SiH3Cl (space group Cmc21, No. 36), under 4 GPa by HSE06+D3 => average volume per atom 13 Å³/atom
Cd2AgAlTe4 (space group I-42m) by HSE06 => computed energy band gap 1.8 eV
TiTlAu2AgS4 (space group P-42m, No. 111) by PBEsol => ⟨ε∞⟩ 8.085, orientationally averaged refractive index in the long-wavelength limit 2.844
Nb2WMo3 (space group Cmm2) by PBEsol => electrical resistivity at 300 K 7 μΩ cm